Relaxed structures from a DFT study of W on Mg's site in MgZnO2 (Pmc21)

They can include metastable forms and reference structures, such as a clean host or a free molecule. Learned potentials proposed many of the starting structures, and made any amorphous part.

A periodic cell (Mg15O32WZn16, net moment 2 μB), relaxed in HSE06 with forces of up to 0.16 eV/Å left:
64
Lattice="-6.5291 5.614 5.1527 -6.5291 5.614 -5.1527 -6.5291 -5.614 5.1527" pbc="T T T"
Mg -6.534 4.707 -2.593
O -8.158 3.803 -2.015
O -4.906 3.801 -1.993
O -9.853 6.563 -1.815
Mg -3.375 0.846 -0.073
Mg -9.784 0.963 -0.081
Zn -11.455 3.841 -0.061
Mg -6.543 0.991 -0.011
Zn -8.152 3.778 -0.022
Zn -4.848 3.765 -0.003
Zn -11.381 9.39 -0.049
Mg -9.807 6.574 0.137
O -11.503 1.838 0.426
O -8.187 1.891 0.555
O -4.884 1.87 0.581
O -9.796 4.668 0.618
O -6.507 4.682 0.646
O -13.017 4.825 0.58
O -11.432 7.547 0.6
O -13.028 10.329 0.551
O -1.8 0.872 1.127
Mg -9.819 -0.884 2.549
Mg -6.487 -0.875 2.522
Mg -3.225 -0.848 2.505
Zn -11.463 1.88 2.539
Zn -8.165 1.91 2.54
Mg -13.076 4.698 2.537
Zn -14.656 7.535 2.537
Zn -4.866 1.903 2.578
Mg -9.807 4.64 2.573
Mg -6.496 4.677 2.615
Zn -11.454 7.538 2.572
Zn -14.712 1.873 2.859
O -8.152 -1.713 3.007
O -4.856 -1.788 3.12
O -9.82 0.991 3.132
O -6.525 0.992 3.133
O -11.463 3.741 3.095
O -4.846 3.79 3.126
O -16.259 6.539 3.117
O -9.822 6.534 3.12
O -14.679 3.763 3.205
O -8.146 3.791 3.153
O -13.058 6.567 3.177
O -13.014 0.928 3.272
Zn -8.009 -1.981 5.042
Mg -9.762 0.941 5.121
Mg -6.518 1.039 5.106
Zn -11.512 3.666 5.088
Zn -8.208 3.774 5.135
W -6.861 -4.442 5.245
Mg -13.042 0.933 5.226
Zn -14.695 3.763 5.229
O -9.692 -0.956 5.683
O -8.159 1.902 5.707
O -9.919 4.584 5.676
O -16.332 4.745 5.731
O -13.051 4.728 5.706
O -11.407 1.816 5.756
O -14.662 1.861 5.83
Mg -9.739 -0.947 7.658
Zn -11.307 1.959 7.713
Zn -14.701 1.969 7.857
O -12.9 0.964 8.456

A periodic cell (Mg15O32WZn16), relaxed in HSE06 with forces of up to 0.39 eV/Å left:
64
Lattice="-6.5291 5.614 5.1527 -6.5291 5.614 -5.1527 -6.5291 -5.614 5.1527" pbc="T T T"
Mg -6.535 4.719 -2.601
O -8.154 3.789 -2.015
O -4.908 3.801 -1.998
O -9.807 6.53 -1.852
Mg -3.423 0.817 -0.061
Mg -9.822 0.973 -0.056
Zn -11.398 9.404 -0.053
Mg -6.567 0.997 0.004
Zn -11.492 3.828 -0.018
Zn -8.156 3.765 -0.03
Zn -4.82 3.76 -0.018
Mg -9.787 6.58 0.124
O -11.535 1.855 0.526
O -8.213 1.89 0.578
O -4.902 1.871 0.584
O -9.798 4.667 0.596
O -6.503 4.657 0.614
O -13 4.878 0.626
O -11.41 7.55 0.589
O -13.007 10.323 0.577
O -1.732 1.034 0.915
Mg -6.492 -0.864 2.515
Mg -9.867 -0.838 2.512
Mg -16.259 4.661 2.529
Zn -14.661 7.526 2.535
Mg -3.248 -0.907 2.558
Zn -11.494 1.89 2.593
Zn -8.185 1.891 2.565
Zn -4.84 1.864 2.575
Mg -6.476 4.54 2.56
Mg -9.803 4.64 2.554
Mg -13.071 4.714 2.574
Zn -11.475 7.538 2.559
Zn -14.709 1.865 2.768
O -8.196 -1.589 2.995
O -4.889 -1.827 3.144
O -6.516 1 3.136
O -4.814 3.731 3.119
O -11.454 3.757 3.121
O -16.27 6.547 3.135
O -9.875 6.515 3.14
O -9.848 1.008 3.153
O -14.666 3.742 3.207
O -8.156 3.78 3.167
O -13.074 6.582 3.198
O -13.057 0.936 3.278
W -6.807 -4.397 5.013
Zn -7.944 -1.906 5.01
Mg -9.756 0.924 5.128
Mg -6.508 1.065 5.109
Zn -11.485 3.677 5.104
Mg -13.073 0.929 5.244
Zn -14.69 3.75 5.234
Zn -8.167 3.797 5.164
O -9.669 -0.971 5.704
O -11.413 1.81 5.741
O -8.163 1.907 5.707
O -9.891 4.584 5.735
O -16.328 4.746 5.702
O -13.039 4.726 5.703
O -14.668 1.871 5.912
Zn -11.296 1.947 7.676
Zn -14.802 2.07 7.952
O -12.759 0.741 8.442

A periodic cell (Mg15O32WZn16, charge +1, net moment 1 μB), relaxed in HSE06 with forces of up to 0.33 eV/Å left:
64
Lattice="-6.5291 5.614 5.1527 -6.5291 5.614 -5.1527 -6.5291 -5.614 5.1527" pbc="T T T"
Mg -6.555 4.696 -2.62
O -8.166 3.786 -2.004
O -4.923 3.802 -2.007
O -9.845 6.54 -1.879
Mg -9.745 0.948 -0.06
Mg -3.379 0.836 -0.016
Mg -6.542 0.996 0.004
Zn -8.146 3.775 -0.019
Zn -4.845 3.757 -0.02
Zn -11.454 3.928 -0.041
Zn -11.399 9.395 -0.043
Mg -9.812 6.592 0.075
O -11.484 1.865 0.534
O -13.072 10.376 0.51
O -8.186 1.897 0.576
O -4.889 1.875 0.587
O -9.789 4.696 0.61
O -6.503 4.681 0.63
O -13.018 4.852 0.612
O -11.424 7.554 0.607
O -1.683 0.996 0.959
Mg -6.51 -0.881 2.524
Mg -3.251 -0.901 2.55
Mg -9.829 -0.896 2.55
Zn -8.163 1.905 2.561
Zn -4.88 1.895 2.574
Mg -6.511 4.604 2.585
Mg -13.077 4.708 2.566
Mg -9.799 4.671 2.572
Zn -14.663 7.52 2.558
Zn -11.451 7.529 2.587
Zn -11.423 1.902 2.727
Zn -14.726 1.855 2.768
O -8.166 -1.735 3.03
O -4.895 -1.836 3.149
O -11.448 3.777 3.126
O -4.854 3.777 3.136
O -16.307 6.531 3.134
O -13.026 0.93 3.214
O -9.8 0.967 3.161
O -6.527 0.979 3.151
O -14.678 3.737 3.176
O -8.168 3.785 3.169
O -13.063 6.571 3.195
O -9.795 6.551 3.178
Zn -7.949 -1.957 5.035
Mg -9.743 0.901 5.143
Mg -6.524 1.063 5.124
Zn -11.51 3.694 5.119
W -6.631 -4.406 5.16
Mg -13.063 0.919 5.18
Zn -14.701 3.763 5.186
Zn -8.237 3.765 5.151
O -9.666 -1.005 5.686
O -11.417 1.802 5.724
O -8.172 1.901 5.733
O -9.917 4.592 5.737
O -16.336 4.738 5.732
O -13.068 4.724 5.713
O -14.671 1.862 5.785
Mg -9.748 -0.969 7.662
Zn -11.296 1.959 7.652
Zn -14.77 1.997 7.759
O -13.008 0.91 8.436

A periodic cell (Mg15O32WZn16, charge +4), relaxed in DD-RSH-CAM with forces of up to 0.54 eV/Å left:
64
Lattice="-6.5291 5.614 5.1527 -6.5291 5.614 -5.1527 -6.5291 -5.614 5.1527" pbc="T T T"
Mg -9.773 4.692 -2.583
Mg -6.526 4.624 -2.389
O -8.178 3.749 -2
O -4.874 3.749 -2
O -9.792 6.538 -1.965
Zn -11.419 3.958 -0.072
Zn -11.191 9.206 -0.078
W -13.056 0.905 0.034
Mg -9.678 0.907 -0.04
Mg -3.373 0.907 -0.041
Mg -6.526 0.979 0.006
Zn -8.17 3.728 -0.012
Zn -4.882 3.728 -0.013
Mg -9.792 6.523 0.003
Mg -13.055 6.593 0.002
O -11.572 1.749 0.516
O -8.163 1.871 0.599
O -4.889 1.871 0.598
O -13.055 4.695 0.604
O -9.788 4.673 0.603
O -6.526 4.706 0.565
O -11.407 7.445 0.603
O -13.055 10.474 0.638
Mg -6.526 -0.919 2.549
Mg -6.526 4.499 2.49
Mg -9.809 -0.921 2.57
Zn -8.144 1.843 2.571
Zn -4.908 1.843 2.571
Mg -13.055 4.692 2.582
Mg -9.787 4.666 2.557
Zn -14.653 7.476 2.591
Zn -11.458 7.476 2.591
Zn -14.72 1.905 2.849
Zn -11.39 1.906 2.848
O -13.055 0.929 3.11
O -8.156 -1.851 3.153
O -4.897 -1.852 3.153
O -9.789 0.925 3.188
O -6.526 0.92 3.199
O -14.69 3.78 3.156
O -11.421 3.78 3.156
O -8.161 3.753 3.17
O -4.891 3.753 3.169
O -16.33 6.531 3.18
O -13.055 6.538 3.196
O -9.781 6.531 3.18
Zn -8.162 -1.656 5.08
Mg -13.055 0.947 5.15
Zn -8.389 3.593 5.075
Zn -14.646 3.801 5.147
Zn -11.464 3.8 5.147
Mg -9.79 0.91 5.156
O -8.01 -3.864 5.666
O -14.687 1.871 5.689
O -11.424 1.871 5.69
O -9.793 -0.941 5.756
O -8.174 1.832 5.756
O -16.317 4.706 5.758
O -13.055 4.727 5.757
O -9.794 4.706 5.758
Zn -14.935 2.009 7.594
Zn -11.179 2.007 7.596
Mg -9.794 -0.948 7.709
O -13.051 0.816 8.593

A periodic cell (Mg15O32WZn16, charge +3, net moment 1 μB), relaxed in DD-RSH-CAM with forces of up to 0.26 eV/Å left:
64
Lattice="-6.5291 5.614 5.1527 -6.5291 5.614 -5.1527 -6.5291 -5.614 5.1527" pbc="T T T"
Mg -6.525 4.612 -2.478
O -8.17 3.753 -1.996
O -4.879 3.753 -1.995
O -9.803 6.535 -1.968
Mg -9.678 0.897 -0.056
Mg -3.371 0.897 -0.056
Zn -11.404 3.897 -0.064
Zn -11.294 9.27 -0.054
Mg -6.525 0.967 -0.006
Zn -8.154 3.737 -0.005
Zn -4.896 3.738 -0.005
Mg -9.795 6.544 0.007
Mg -13.054 6.57 -0.002
W -13.054 0.976 0.121
O -11.451 1.748 0.506
O -8.155 1.867 0.588
O -4.895 1.867 0.588
O -13.054 4.663 0.598
O -9.787 4.68 0.597
O -6.525 4.729 0.583
O -11.422 7.463 0.589
O -13.054 10.416 0.637
Mg -6.525 -0.928 2.546
Mg -6.525 4.62 2.539
Mg -9.797 -0.937 2.565
Mg -3.253 -0.937 2.565
Zn -8.133 1.864 2.57
Zn -4.916 1.864 2.57
Mg -13.054 4.679 2.578
Mg -9.782 4.665 2.555
Zn -14.666 7.481 2.577
Zn -11.442 7.481 2.577
Zn -14.749 1.902 2.747
Zn -11.359 1.902 2.747
O -13.054 0.937 3.005
O -8.152 -1.86 3.149
O -4.898 -1.86 3.149
O -14.692 3.767 3.149
O -11.416 3.767 3.149
O -9.776 0.921 3.185
O -6.525 0.915 3.191
O -8.147 3.77 3.162
O -4.903 3.77 3.162
O -16.328 6.532 3.156
O -13.054 6.534 3.18
O -9.781 6.532 3.156
Zn -8.175 -1.717 5.088
Mg -13.054 0.948 5.093
Zn -8.285 3.656 5.098
Zn -14.661 3.768 5.149
Zn -11.448 3.768 5.149
Mg -9.784 0.93 5.159
O -8.128 -3.866 5.658
O -8.158 1.849 5.741
O -14.67 1.852 5.7
O -11.438 1.852 5.7
O -16.317 4.69 5.75
O -13.054 4.71 5.743
O -9.792 4.69 5.749
O -9.791 -0.934 5.75
Zn -14.809 1.942 7.648
Zn -11.299 1.942 7.648
Mg -9.797 -0.949 7.708
O -13.054 0.938 8.566

A periodic cell (Mg15O32WZn16, charge +2, net moment 2 μB), relaxed in DD-RSH-CAM with forces of up to 0.20 eV/Å left:
64
Lattice="-6.5291 5.614 5.1527 -6.5291 5.614 -5.1527 -6.5291 -5.614 5.1527" pbc="T T T"
Mg -9.785 4.666 -2.58
Mg -6.526 4.566 -2.523
O -8.169 3.748 -1.981
O -4.883 3.748 -1.981
O -9.805 6.531 -1.956
Zn -11.407 3.854 -0.058
Zn -11.327 9.285 -0.057
Mg -9.713 0.93 -0.044
Mg -3.339 0.93 -0.044
Mg -6.526 0.961 -0.01
Zn -8.156 3.746 0.015
Zn -4.896 3.746 0.015
Mg -13.055 6.565 0.01
Mg -9.784 6.556 0.02
W -13.055 0.94 0.317
O -11.397 1.866 0.563
O -8.152 1.866 0.588
O -4.901 1.866 0.588
O -13.055 4.674 0.606
O -9.79 4.692 0.607
O -6.526 4.746 0.585
O -11.417 7.464 0.59
O -13.055 10.275 0.606
Mg -9.796 -0.947 2.573
Mg -6.526 -0.934 2.557
Zn -8.132 1.86 2.573
Zn -4.921 1.86 2.573
Mg -13.055 4.672 2.586
Mg -9.785 4.674 2.567
Mg -6.526 4.675 2.577
Zn -14.689 7.476 2.579
Zn -11.421 7.476 2.579
Zn -14.789 1.926 2.657
Zn -11.32 1.927 2.656
O -13.055 0.923 2.851
O -8.152 -1.862 3.137
O -4.9 -1.862 3.137
O -8.153 3.762 3.146
O -4.899 3.762 3.146
O -9.776 0.917 3.197
O -6.526 0.911 3.2
O -14.696 3.772 3.173
O -11.414 3.772 3.173
O -16.339 6.537 3.163
O -13.055 6.538 3.174
O -9.77 6.537 3.163
Mg -13.055 0.955 5.048
Zn -8.174 -1.76 5.094
Zn -8.254 3.671 5.096
Mg -9.797 0.942 5.173
Zn -14.673 3.761 5.174
Zn -11.437 3.761 5.174
O -8.185 -3.747 5.716
O -14.654 1.848 5.717
O -11.457 1.848 5.716
O -8.164 1.85 5.743
O -9.791 -0.922 5.76
O -16.331 4.706 5.753
O -13.055 4.713 5.752
O -9.779 4.706 5.753
Mg -9.797 -0.94 7.72
Zn -14.691 1.879 7.719
Zn -11.419 1.879 7.719
O -13.055 0.918 8.59

A periodic cell (Mg15O32WZn16, charge +1, net moment 3 μB), relaxed in DD-RSH-CAM:
64
Lattice="-6.5291 5.614 5.1527 -6.5291 5.614 -5.1527 -6.5291 -5.614 5.1527" pbc="T T T"
Mg -9.777 4.682 -2.584
Mg -6.529 4.682 -2.602
O -8.153 3.776 -2.001
O -4.906 3.776 -2.001
O -9.809 6.532 -1.952
Mg -9.713 0.912 -0.012
Mg -3.347 0.912 -0.012
Mg -6.53 0.964 0.009
Zn -11.464 3.812 -0.037
Zn -8.166 3.753 -0.012
Zn -4.893 3.753 -0.012
Mg -13.059 6.608 0.004
Mg -9.818 6.558 0.011
Zn -11.417 9.375 -0.007
O -11.364 1.8 0.644
O -8.154 1.871 0.59
O -4.906 1.871 0.59
O -9.815 4.685 0.598
O -6.53 4.694 0.61
O -13.059 4.756 0.633
O -11.424 7.497 0.592
O -13.059 10.37 0.565
Mg -9.811 -0.932 2.568
Mg -6.529 -0.936 2.565
Zn -8.157 1.867 2.581
Zn -4.902 1.867 2.581
Mg -6.529 4.582 2.559
Mg -13.059 4.69 2.595
Mg -9.797 4.664 2.565
Zn -14.672 7.503 2.577
Zn -11.445 7.503 2.577
Zn -14.721 1.875 2.709
Zn -11.396 1.874 2.708
O -8.179 -1.842 3.13
O -4.88 -1.842 3.13
O -13.059 0.934 3.173
O -9.779 0.918 3.2
O -6.529 0.921 3.188
O -14.689 3.765 3.163
O -11.428 3.765 3.162
O -8.174 3.754 3.158
O -4.885 3.754 3.158
O -16.328 6.541 3.18
O -13.059 6.549 3.2
O -9.789 6.541 3.18
W -6.53 -4.335 5.046
Zn -8.124 -1.802 5.116
Mg -13.059 0.929 5.148
Zn -8.171 3.76 5.145
Mg -9.771 0.944 5.163
Zn -14.681 3.756 5.155
Zn -11.436 3.756 5.155
O -14.689 1.849 5.714
O -11.428 1.849 5.713
O -8.164 1.883 5.745
O -8.225 -3.813 5.797
O -9.774 -0.929 5.751
O -16.311 4.691 5.756
O -13.059 4.705 5.754
O -9.807 4.691 5.756
Mg -9.791 -0.95 7.718
Zn -14.772 1.927 7.663
Zn -11.345 1.927 7.663
O -13.058 0.867 8.318

A periodic cell (Mg15O32WZn16, net moment 2 μB), relaxed in DD-RSH-CAM with forces of up to 0.44 eV/Å left:
64
Lattice="-6.5291 5.614 5.1527 -6.5291 5.614 -5.1527 -6.5291 -5.614 5.1527" pbc="T T T"
Mg -6.532 4.706 -2.581
O -8.158 3.802 -2.014
O -4.901 3.8 -1.997
O -9.854 6.554 -1.825
Mg -3.382 0.832 -0.055
Mg -9.789 0.959 -0.076
Zn -11.457 3.835 -0.06
Mg -6.545 0.984 -0.016
Zn -8.156 3.774 -0.016
Zn -4.847 3.762 -0.004
Zn -11.386 9.391 -0.045
Mg -9.811 6.567 0.116
O -11.501 1.837 0.43
O -8.187 1.882 0.555
O -4.89 1.863 0.577
O -9.796 4.674 0.618
O -6.508 4.683 0.644
O -13.009 4.833 0.59
O -11.426 7.541 0.596
O -13.032 10.318 0.568
O -1.788 0.919 1.093
Mg -9.82 -0.876 2.542
Mg -6.49 -0.868 2.518
Mg -3.228 -0.855 2.511
Zn -8.165 1.907 2.546
Mg -13.073 4.702 2.541
Zn -14.66 7.528 2.542
Zn -11.453 1.885 2.55
Zn -4.871 1.899 2.578
Mg -9.805 4.653 2.569
Mg -6.494 4.679 2.606
Zn -11.444 7.532 2.571
Zn -14.713 1.857 2.86
O -8.156 -1.711 2.988
O -4.864 -1.789 3.116
O -9.817 0.987 3.144
O -6.526 0.99 3.145
O -11.458 3.75 3.101
O -8.146 3.796 3.149
O -4.85 3.788 3.125
O -16.266 6.543 3.127
O -9.815 6.534 3.142
O -14.678 3.758 3.197
O -13.055 6.568 3.179
O -13.01 0.927 3.27
Zn -8.002 -1.933 5.025
Mg -9.765 0.938 5.127
Mg -6.516 1.035 5.115
Zn -11.502 3.676 5.099
Zn -8.205 3.768 5.135
W -6.849 -4.456 5.245
Mg -13.036 0.927 5.221
Zn -14.694 3.77 5.221
O -9.701 -0.948 5.695
O -8.159 1.896 5.708
O -9.908 4.582 5.689
O -16.332 4.745 5.73
O -13.051 4.73 5.71
O -11.409 1.82 5.753
O -14.667 1.857 5.8
Mg -9.74 -0.94 7.667
Zn -11.325 1.947 7.721
Zn -14.703 1.969 7.827
O -12.919 0.959 8.451

A periodic cell (Mg15O32WZn16), relaxed in DD-RSH-CAM with forces of up to 0.20 eV/Å left:
64
Lattice="-6.5291 5.614 5.1527 -6.5291 5.614 -5.1527 -6.5291 -5.614 5.1527" pbc="T T T"
Mg -9.777 4.701 -2.587
Mg -6.534 4.708 -2.602
O -8.155 3.788 -2.005
O -4.901 3.801 -1.998
O -9.821 6.527 -1.863
Mg -9.801 0.958 -0.057
Mg -3.413 0.815 -0.036
Mg -6.557 0.988 -0.007
Zn -11.49 3.816 -0.017
Zn -8.157 3.762 -0.016
Zn -4.835 3.756 -0.014
Zn -11.403 9.396 -0.04
Mg -9.799 6.562 0.099
O -11.506 1.834 0.526
O -8.198 1.879 0.574
O -4.901 1.862 0.586
O -9.8 4.668 0.608
O -6.505 4.665 0.626
O -13.002 4.867 0.628
O -11.406 7.531 0.593
O -13.018 10.295 0.587
O -1.726 1.073 0.931
Mg -6.49 -0.859 2.51
Mg -9.855 -0.845 2.515
Zn -14.663 7.522 2.542
Zn -11.474 1.89 2.597
Zn -8.177 1.892 2.566
Zn -4.858 1.877 2.581
Mg -6.486 4.577 2.573
Mg -13.069 4.713 2.571
Mg -9.798 4.655 2.562
Zn -11.456 7.531 2.567
Zn -14.708 1.851 2.801
O -8.186 -1.615 2.966
O -4.89 -1.824 3.142
O -11.448 3.763 3.12
O -4.829 3.751 3.122
O -16.28 6.546 3.139
O -9.835 0.995 3.156
O -6.517 0.991 3.153
O -14.67 3.745 3.199
O -8.155 3.783 3.163
O -9.839 6.525 3.169
O -13.065 6.577 3.194
O -13.044 0.926 3.27
W -6.812 -4.375 5.03
Zn -7.965 -1.862 4.989
Mg -9.76 0.929 5.128
Mg -6.508 1.051 5.124
Zn -11.473 3.687 5.109
Mg -13.061 0.922 5.229
Zn -14.69 3.768 5.227
Zn -8.166 3.784 5.164
O -9.693 -0.957 5.708
O -11.415 1.814 5.738
O -8.164 1.892 5.713
O -9.881 4.593 5.746
O -16.334 4.743 5.711
O -13.034 4.73 5.705
O -14.674 1.864 5.845
Mg -9.735 -0.95 7.683
Zn -11.31 1.94 7.679
Zn -14.791 2.058 7.868
O -12.855 0.808 8.408

A periodic cell (Mg15O32WZn16, charge +1, net moment 1 μB), relaxed in DD-RSH-CAM with forces of up to 0.39 eV/Å left:
64
Lattice="-6.5291 5.614 5.1527 -6.5291 5.614 -5.1527 -6.5291 -5.614 5.1527" pbc="T T T"
Mg -6.556 4.704 -2.604
O -8.167 3.789 -2.002
O -4.92 3.801 -2.013
O -9.846 6.534 -1.883
Mg -9.74 0.939 -0.059
Mg -3.369 0.83 -0.003
Mg -6.54 0.987 0
Zn -8.152 3.774 -0.013
Zn -4.849 3.752 -0.021
Zn -11.451 3.922 -0.045
Zn -11.409 9.397 -0.036
Mg -9.815 6.586 0.061
O -11.49 1.856 0.523
O -13.082 10.374 0.534
O -8.183 1.889 0.573
O -4.89 1.866 0.585
O -9.792 4.702 0.616
O -6.504 4.683 0.631
O -13.016 4.851 0.619
O -11.424 7.546 0.603
O -1.674 1.053 0.93
Mg -9.828 -0.893 2.547
Mg -6.516 -0.881 2.522
Mg -3.253 -0.9 2.548
Zn -8.162 1.9 2.565
Zn -4.885 1.889 2.577
Mg -6.512 4.612 2.579
Mg -13.074 4.71 2.57
Mg -9.8 4.68 2.573
Zn -14.663 7.519 2.559
Zn -11.444 7.523 2.587
Zn -11.419 1.9 2.728
Zn -14.723 1.836 2.764
O -8.171 -1.747 3.033
O -4.896 -1.832 3.142
O -11.445 3.778 3.131
O -4.863 3.779 3.136
O -16.306 6.535 3.141
O -13.022 0.931 3.225
O -9.797 0.96 3.169
O -6.53 0.971 3.162
O -14.678 3.736 3.165
O -8.168 3.788 3.161
O -13.061 6.569 3.196
O -9.789 6.553 3.192
Zn -7.96 -1.899 5.031
W -6.606 -4.434 5.149
Mg -9.746 0.906 5.144
Mg -6.524 1.055 5.131
Zn -11.502 3.707 5.126
Mg -13.057 0.916 5.182
Zn -14.702 3.763 5.175
Zn -8.233 3.771 5.151
O -9.676 -0.993 5.698
O -11.417 1.808 5.719
O -8.171 1.898 5.73
O -9.911 4.597 5.743
O -16.336 4.736 5.732
O -13.074 4.723 5.719
O -14.676 1.857 5.766
Mg -9.751 -0.965 7.671
Zn -14.763 1.981 7.738
Zn -11.302 1.952 7.652
O -13.009 0.914 8.43

A periodic cell (Mg15O32WZn16, charge +4), relaxed in r2SCAN with forces of up to 0.41 eV/Å left:
64
Lattice="-6.5291 5.614 5.1527 -6.5291 5.614 -5.1527 -6.5291 -5.614 5.1527" pbc="T T T"
Mg -9.787 4.675 -2.58
Mg -6.526 4.608 -2.417
O -8.186 3.74 -2.001
O -4.866 3.739 -2.002
O -9.801 6.534 -1.975
Zn -11.417 3.949 -0.062
Zn -11.191 9.211 -0.07
W -13.056 0.918 0.038
Mg -9.695 0.932 -0.022
Mg -3.356 0.932 -0.022
Mg -6.526 0.991 0.012
Zn -8.165 3.737 -0.016
Zn -4.887 3.735 -0.017
Mg -9.795 6.53 0
Mg -13.055 6.593 0.013
O -11.538 1.78 0.524
O -6.526 4.718 0.547
O -8.159 1.887 0.61
O -4.892 1.886 0.61
O -13.055 4.688 0.612
O -9.785 4.672 0.604
O -11.409 7.45 0.615
O -13.054 10.448 0.628
Mg -6.526 4.519 2.481
Mg -9.795 -0.937 2.573
Mg -6.526 -0.934 2.552
Zn -8.137 1.852 2.578
Zn -4.917 1.853 2.578
Mg -13.055 4.682 2.588
Mg -9.78 4.654 2.562
Zn -14.664 7.47 2.603
Zn -11.446 7.47 2.601
Zn -14.73 1.903 2.826
Zn -11.381 1.902 2.825
O -13.056 0.927 3.081
O -8.146 -1.872 3.162
O -4.907 -1.873 3.163
O -9.781 0.921 3.178
O -6.526 0.912 3.205
O -14.692 3.774 3.151
O -11.419 3.774 3.151
O -8.152 3.756 3.18
O -4.899 3.757 3.179
O -16.341 6.521 3.188
O -13.055 6.536 3.199
O -9.77 6.52 3.188
Zn -8.164 -1.663 5.09
Mg -13.055 0.96 5.12
Zn -8.386 3.597 5.085
Zn -14.65 3.798 5.142
Zn -11.459 3.799 5.143
Mg -9.787 0.918 5.153
O -8.044 -3.831 5.675
O -14.684 1.873 5.684
O -11.426 1.873 5.684
O -9.797 -0.941 5.756
O -8.172 1.836 5.769
O -16.314 4.713 5.761
O -13.055 4.727 5.752
O -9.794 4.712 5.761
Zn -14.926 1.993 7.588
Zn -11.188 1.992 7.589
Mg -9.801 -0.958 7.713
O -13.053 0.821 8.547
